First-principles data

With MACE-MPA-0 (machine-learned potential), we obtain for Ca2MnBiO6 [C2/m] (-0.8% uniaxial strain along [010]) an energy relative to the unstrained cell of 0.459 meV/atom and a uniaxial stress, positive in tension of -1.402 GPa.

Calculations on tetragonal Ga2Li2Y [I4/mmm, no. 139] with PBEsol yield a formation energy of -0.30 eV/atom.

With PET-MAD-S 1.6+D3(BJ) (machine-learned potential), we obtain for monoclinic Sn2HfS4Se2 [Cm, no. 8] a bulk modulus of 34 GPa.

Calculations on tetragonal Co4TiGe3 [I4/mmm, no. 139] with rMS-RPBEl yield a density of states within about 0.2 eV of the Fermi level of 0.270 states/eV per atom, a spin polarisation near the Fermi level of 73.94 % and a largest spin moment on one atom of 0.993 μB.

With r²SCAN, we obtain for tetragonal Zn2Ni9Fe [P4/mmm, no. 123] (biaxially strained by -1% in the (001) plane) a density of states within about 0.4 eV of the Fermi level of 0.731 states/eV per atom, a spin polarisation near the Fermi level of -49.71 % and a largest spin moment on one atom of 3.073 μB.

Calculations on orthorhombic Cu3BaO4 [Cmmm, no. 65] (under uniaxial strain of +1.5% in the [001] direction) with LDA (remark: doubtful) yield a net magnetic moment of 0.00 μB/atom.

With HLE17, we obtain for B11 TiAg [P4/nmm] (+0.8% uniaxial strain along [110]) (remark: doubtful) a mean Fermi velocity of 2.614 10⁵ m/s.

With MACE-MPA-0 (machine-learned potential), we obtain for orthorhombic Mo3Nb [Immm, no. 71] a shear modulus (Hill average) of 105.6 GPa, a Young's modulus (Hill average) of 282.6 GPa, a Poisson's ratio (Hill average) of 0.338, a longitudinal speed of sound in a polycrystal of 6.674 km/s, a transverse speed of sound in a polycrystal of 3.298 km/s and an elastic Debye temperature of 434.9 K.

With r²SCAN, we obtain for monoclinic Zn4CdMgS6 [Cm, no. 8] a mean electron effective mass of 0.21 m_e.

Calculations on PtNi2Si4 [R-3m] with vdW-DF-cx yield a formation energy of -0.51 eV/atom.

With PET-OMAD-S (machine-learned potential), we obtain for Zr10PdPt [C2/m] (remark: without LO-TO splitting) a highest zone-center phonon frequency of 203 cm-1.

Calculations on Mn2CoAl3 [P4/mmm] (+3% biaxial strain in the (001) plane) with PBEsol yield a volume of 12.2 Å³/atom.

With PBEsol, we obtain for orthorhombic Hf4CO [Cmmm, no. 65] a volume of 15.5 Å³/atom.

With PBEsol, we obtain for tetragonal GaInCo2Ir2Hf2 [P-4m2, no. 115] (biaxially strained by -2% in the (001) plane) a volume of 14.9 Å³/atom.

With PBEsol, we obtain for tetragonal ZrBi2Ag2O4Se2 [I4/mmm, no. 139] ((001)-plane biaxial strain: +1.5%, cell clamped out of plane) a calculated smallest direct gap of 0.883 eV.

Calculations on CaPbSn4 [Immm] with vdW-DF2 (remark: doubtful: it includes the strain energy of another functional's geometry) yield a formation energy of -0.03 eV/atom.

With rVV10, we obtain for C12Cl8AuN5O3 [C2] a volume of 17.8 Å³/atom.

Calculations on monoclinic InScY6N8 [P2/m, no. 10] with LDA (remark: doubtful: it includes the strain energy of another functional's geometry) yield a formation energy of -2.06 eV/atom.

Calculations on IrPd2Ge4 [P-1] (+2% uniaxial strain along [001]) with r²SCAN yield a longest distance from Ge to its first shell of neighbours of 2.655 Å and a mean transverse strain of -1.058 %.

With TM, we obtain for cubic AuV [Pm-3m, no. 221] a calculated band gap of 0.00 eV.

With r²SCAN, we obtain for HfV3In2C2 [P3m1] a lattice constant a of 3.093 Å, a lattice constant c of 13.85 Å, a density of 8.469 g/cm³ and a mean distance to the nearest neighbour of 2.289 Å.

Calculations on rhombohedral TaLaBa2O6 [R-3, no. 148] (under uniaxial strain of +0.75% in the [1-100] direction) with PBEsol (remark: doubtful) yield a hole mass (harmonic mean over directions) of 1.439 m_e.

With r²SCAN, we obtain for LaSO [Cmce] (remark: doubtful) a hole mass (harmonic mean over directions) of 0.933 m_e.

Calculations on monoclinic Cd2SnSTe2 [C2/m, no. 12] with PBEsol yield a formation energy of -0.33 eV/atom.

Calculations on rhombohedral HfAl2MgO6 [R3, no. 146] with PBEsol yield a bulk modulus of 190 GPa.

Calculations on monoclinic AlPtLa [C2/m, no. 12] (with the lattice vectors of LaNiAl) with r²SCAN yield a density of states within about 0.2 eV of the Fermi level of 0.438 states/eV per atom, a shear modulus (Hill average) of 40.15 GPa, a Young's modulus (Hill average) of 108.5 GPa, a Poisson's ratio (Hill average) of 0.351, a longitudinal speed of sound in a polycrystal of 4.277 km/s and a transverse speed of sound in a polycrystal of 2.048 km/s.

Calculations on triclinic RhPd3La4 [P-1, no. 2] ((001)-plane biaxial strain: +2%, cell clamped out of plane) with HSE06 yield a calculated band gap of 0.00 eV.

With LDA, we obtain for trigonal Sb2AuTe4 [P3m1, no. 156] a density of states within about 0.2 eV of the Fermi level of 0.514 states/eV per atom.

With r²SCAN, we obtain for tetragonal In2Ti3Ta3 [I4mm, no. 107] a volume of 18.4 Å³/atom.

Calculations on AlNb2Mo [Immm] with MACE-MPA-0 (machine-learned potential) (remark: without LO-TO splitting) yield a highest zone-center phonon frequency of 233 cm-1.

Calculations on hexagonal lutetium monoselenide (LuSe) [P63/mmc, no. 194] with PBEsol yield a density of states within about 0.2 eV of the Fermi level of 0.294 states/eV per atom.

Calculations on Bi2RuTiO6 [C2/m] with AM05 (remark: doubtful: it includes the strain energy of another functional's geometry) yield a formation energy of -1.36 eV/atom.